Simulation summary

We ran HSE06 ΔSCF on r²SCAN geometries on an O atom (neighbours Ga at 1.83 Å (which has 4 O), Zn at 1.91 Å (4 O), Zn at 1.97 Å (4 O); 2.53 Å from the defect) at an O vacancy (charge 0; the missing O was bonded to 2 In and 2 Zn; nearest metals In at 1.6 Å, In at 1.9 Å, Zn at 2.4 Å, Zn at 3.1 Å and Ga at 3.6 Å) in amorphous InGaZnO$_{4}$ with a low mass density of 5.53 g cm⁻³ (remark: not checked against measurements; a learned potential made the glass) and found that its core-level O 1s binding-energy shift (relative to its element's mean in the defect-free film) is -0.02 eV. When the reaction Ta(NH3)* → Ta* + NH3* on N-terminated ε-TaN(10-11) is calculated with r²SCAN+rVV10//rev-vdW-DF2 (remark: this method puts whole depositions too far uphill), the reaction energy (each species adsorbed separately) is -0.01 eV. When the gas-phase ligand exchange Ru(C2H5)Cp(CO)2 + BH3 → RuHCp(CO)2 + BH2CH2CH3 is calculated with PBE0-D3(BJ)//ωB97X-D3(BJ) (remark: not checked against measurements; part of the path wasn't followed, so the barrier may be higher), the activation enthalpy at 298 K (from separated reactants, singlet path) is 66.0 kJ/mol. We ran r²SCAN+rVV10 on the reaction SiH3(g) + H* → SiH4(g) (abstraction by a radical) at a surface Si atom at a step's edge on hydrogen-terminated Si(001)-2×1 surface with SB steps in the non-rebonded configuration (A = 4.73 nm² per surface cell) (remark: the surface has already gained unpaired spins) and found that its zero-point correction to the activation barrier (from the adsorbed state) is -0.07 eV and its zero-point correction to the adsorption energy before reaction is 0.06 eV. When La-substituted wurtzite Al$_{0.75}$Sc$_{0.25}$N (12.5% cation-site substitution) (zero stress, one Al$_{30}$Sc$_{12}$La$_{6}$N$_{48}$ special quasirandom structure (SQS)) is calculated with r²SCAN+rVV10, the effective coordination number of N is 3.5 and the mean bond length of N is 1.962 Å. When SnO2 (P42/mnm) with Zr on 2.08% of the Sn sites (5.7×10²⁰ cm⁻³) (periodic array of neutral dopants, at the undoped r2SCAN lattice, no spin-orbit coupling) is calculated with r2SCAN meta-GGA (remark: not checked against measurements), the shift of the valence band edge on doping (aligned at the host's cores) is -0.002 eV, the spectral weight kept by the valence band edge is 100 %, the share of the valence band edge on Zr is 0.0 %, the shift of the conduction band edge on doping (aligned at the host's cores) is 0.091 eV, the spectral weight kept by the conduction band edge is 96 % and the share of the conduction band edge on Zr is 0.3 %. When inward diffusion of H at the Cu(110) surface (1.8 H atoms/nm², from its most stable site up to 2.15 Å deep to that 2.15 to 4.3 Å deep, no tunneling) is calculated with r²SCAN+rVV10 + harmonic transition-state theory on rescaled rev-vdW-DF2 geometries and vibrations, the log10 of the rate constant in s⁻¹ (200 °C) is 7.5, the log10 of the rate constant in s⁻¹ (300 °C) is 8.4 and the log10 of the rate constant in s⁻¹ (400 °C) is 9.1. When interstitial H in a non-crystalline In-Ga-Zn mixed oxide (In:Ga:Zn = 1:1:2 by moles of metal) (electron chemical potential at the CBM, ½H$_{2}$ as the reservoir) is calculated with r2SCAN meta-GGA (remark: a learned potential made the glass; not checked against measurements; some of its traps are shallow in r2SCAN, and may ionise in a larger cell), the standard deviation over sites of the formation energy (charge -1) is 0.36 eV. We ran r²SCAN on r²SCAN+rVV10 geometries on a surface O atom (bonded to 3 Hf, and to C of the adsorbate; 1.5 Å below the adsorbate-free surface's top heavy atom) beside intact adsorbed CO2 on hydroxylated monoclinic HfO$_{2}$($\bar{1}$11) surface (2.3 terminal OH/nm², 2.3 bridging OH/nm²) (at a coverage of 0.76/nm²) (remark: at best metastable, as a reacted form is lower) and found that its Bader charge of O (ground state) is -1.29 e and its Bader charge of O (with the core hole, counting its charge) is -0.77 e. We ran LDA + Kubo-Greenwood on PBEsol geometries on N atoms randomly occupying interstitial sites in ruthenium metal (P6$_{3}$/mmc) (N$_{defects}$/N$_{sites}$ = 3.1/100, static ions, directional average) (remark: not checked against measurements) and found that its residual resistivity is 14.0 μΩ cm and its residual resistivity per defect concentration is 4.5 μΩ cm per % of sites. We ran rev-vdW-DF2//r²SCAN+rVV10 on the reaction MoO2Cl2 → MoO2Cl* + Cl* at a full inhibitor layer of butylphosphonic acid (bound by BuPO3H2 → PC4H10O3* + ½ H2; 5.4 per nm²), less one molecule per cell, on clean W(110) surface (A = 1.48 nm² per cell) (remark: not checked against measurements; the inhibitors move aside, over an unknown barrier; the reference layer relaxed to a lower form; the top may be a constrained point on the way into the layer) and found that its transition-state energy (relative to the separated reactants) is -0.21 eV. We ran PBEsol + Boltzmann transport with a constant mean free path on YRh$_{2}$Ge$_{2}$ (I4/mmm) (cell and coordinates from the r²SCAN meta-GGA) (remark: the same calculation in r2SCAN missed its lab check; a component's sign depends on the scattering that is assumed) and found that its ordinary weak-field Hall coefficient at 295 K (negative if electron-like) (field along a) is 4.39 ×10⁻¹⁰ m³/C, its ordinary weak-field Hall coefficient at 295 K (negative if electron-like) (field along c) is -1.93 ×10⁻¹⁰ m³/C and its ordinary weak-field Hall coefficient at 295 K (negative if electron-like) (averaged over directions) is 2.29 ×10⁻¹⁰ m³/C. We ran r²SCAN + Kubo-Greenwood on PBEsol geometries on Al randomly substituted for Sc in ScAl (Pm$\bar{3}$m) (6.1 defects per 100 lattice sites, i.e. 12% of the Sc sublattice, static lattice, directionally averaged) (remark: not checked against measurements; many defects may have changed form on relaxing; a cell changed shape, which a film might not allow) and found that its residual resistivity is 112 μΩ cm and its residual resistivity per defect concentration is 18 μΩ cm per % of sites. We ran HSE06 hybrid DFT on wurtzite AlN with 25% Mg and 25% Ge on the cation sublattice (zero stress, one Al$_{24}$Mg$_{12}$Ge$_{12}$N$_{48}$ special quasirandom structure (SQS)) (remark: the same calculation in r2SCAN+rVV10 missed its lab check) and found that its optical permittivity perpendicular to c is 4.41 and its optical permittivity along c is 4.56. When interstitial O in a non-crystalline In-Ga-Zn mixed oxide (In:Ga:Zn = 2:3:1 by moles of metal) (at a site where it relaxes in charge state 0 to a peroxide ion, with O–In bonds of 2.11 and 2.17 Å on one O and 2.12 and 2.12 Å on the other) is calculated with HSE06 (relaxed in HSE06) (remark: a learned potential made the glass; not checked against measurements, and a related check on crystals missed; one site in one model; a lower form of another sort isn't counted), the transition level below conduction band (0/-1) is 1.04 eV, the transition level below conduction band (-1/-2) is 1.66 eV, the transition level above valence band (0/-1) is 1.54 eV and the transition level above valence band (-1/-2) is 0.92 eV. We ran transition-state theory on ωB97M-V//r²SCAN+rVV10 on the reaction NH2* + BuPO3H2 → O2P(OH)Bu* + NH3 (BuPO3H2 = butylphosphonic acid) on (3 NH$_{2}$ + 1 NH$_{3}$) per 4 top Al atoms on AlN(0001) (1.00 nm² surface unit cell, gas-phase pressure of 10 Pa) (remark: r2SCAN+rVV10 missed its lab check on sticking probabilities; a higher saddle may lie on the way; the polar slab has an unscreened field; with estimated vibrations) and found that its log10 of the net rate per site in s⁻¹, ignoring competing reactions (150 °C) is -25.8, its log10 of the net rate per site in s⁻¹, ignoring competing reactions (250 °C) is -21.4, its log10 of the net rate per site in s⁻¹, ignoring competing reactions (350 °C) is -18.4 and its log10 of the net rate per site in s⁻¹, ignoring competing reactions (450 °C) is -16.2. We ran LAK with a full core hole on r²SCAN geometries on an O atom (neighbours Ga at 1.82 Å (which has 5 O), Ga at 1.84 Å (4 O), Ga at 1.89 Å (4 O); 3.07 Å from the defect) at an O vacancy (charge +2; the missing O was bonded to 3 Ga; nearest metals Ga at 2.2 Å, Ga at 2.4 Å, Ga at 2.7 Å, Ga at 3.4 Å and Ga at 3.5 Å) in Ga$_{2}$O$_{3}$ with an amorphous structure (spectral broadening 1 eV, measured ZnO peak used as the energy calibration standard) (remark: such values missed their lab check; a learned potential made the glass) and found that its onset of the O K-edge absorption (where the cross-section reaches 0.25 Mb) is 533.18 eV, its centroid of the O K-edge absorption (over 528 to 548 eV) is 538.86 eV, its peak energy of the O K-edge absorption (1st of 2 peaks) is 535.1 eV and its peak energy of the O K-edge absorption (2nd of 2 peaks) is 537.0 eV. We ran HSE06 (relaxed in HSE06) on (H$_{2}$)_i in amorphous In–Ga–Zn–O (In:Ga:Zn = 3:1:2) (mean over positions adjacent to cavities, electron chemical potential at the CBM, measured from H$_{2}$ gas) (remark: a learned potential made the glass; not checked against measurements) and found that its formation energy (charge 0, where H2 stays whole) is 0.24 eV. We ran PBE0-D3(BJ)//ωB97X-D3(BJ) on the gas-phase ion-pair formation e⁻ + BHMeCl → BHCl⁺ + CH3⁻ + e⁻ (remark: not checked against measurements) and found that its thermochemical threshold energy at 0 K is 12.19 eV. We ran binary-encounter-Bethe (BEB) theory on Hartree-Fock orbitals with an ωB97M-V threshold on gaseous Mo(cod)(CO)3 (name: tricarbonyl(1,5-cyclooctadiene)molybdenum) (remark: not checked against measurements; Hartree-Fock's electronic state may differ from DFT's) and found that its peak total electron-impact ionization cross section is 31.9 Å² and its electron energy at the peak of the ionization cross section is 80 eV. When the aqueous oxidation of the Si-Ge bond of Si(OSiH3)(GeH3)2-GeH3 (a cluster model of SiGe under its native oxide) by H2O2 (3 further explicit waters, etchant at 1 mol/L, multistep oxidation) is calculated with PBE0-D3(BJ)/SMD//B3LYP-D4 (remark: this method missed its lab check; the change with temperature is unreliable; ωB97M-V's barriers for Ge and SiGe are far above those from measured etch rates), the log10 of the Eyring rate per bond in s⁻¹ (80 °C, 1 mol/L of etchant) is -1.9. We ran r²SCAN+rVV10//rev-vdW-DF2 on *SiBr$_{3}$ → *SiBr$_{2}$ + *Br on t-MoSi$_{2}$(112) (tetragonal phase, Si-terminated) (remark: the same calculation in rev-vdW-DF2 missed its lab check; the saddle has no imaginary mode on a rigid slab; the saddle is mainly another motion than the bond's breaking) and found that its activation barrier from the adsorbed reactant is 0.17 eV. We ran DFT (PBEsol) on polar orthorhombic (Pca21) Hf0.5Zr0.5O2 with Lu on 6.25% of the cation sites and compensating vacancies on 1.56% of the O sites ((111) film at +2% biaxial strain, one quasi-random Hf15Zr15Lu2O63 cell) (remark: not checked against measurements) and found that its mean static permittivity (at fixed strain) is 27.3, its static permittivity normal to the film (at fixed strain) is 25.6, its mean optical permittivity is 5.24, its static permittivity along the long axis a (at fixed strain) is 22.4, its static permittivity along b (at fixed strain) is 29.0 and its static permittivity along the polar axis c (at fixed strain) is 30.4. We ran rev-vdW-DF2 on r²SCAN+rVV10 geometries on the reaction Si-O + NH3 → Si-NH2 + H-O of one molecule with one Si-O bond in Si$_{28}$B$_{6}$P$_{4}$O$_{75}$ model of BPSG with three B and two P for every 14 Si (single site chosen for low TS energy, bond length: 1.63 Å, attacked Si coordination: 4 O, leaving O coordination: 1 P + 1 Si, bond angle at that O: 151°) (remark: barely checked against measurements; the glass is a bond-switching model; probably about 0.2 eV too low, to judge by coupled cluster on molecules) and found that its transition-state energy (relative to the free gas and the empty glass) is 0.08 eV and its activation barrier (from the molecule's lowest state beside the bond) is 0.61 eV.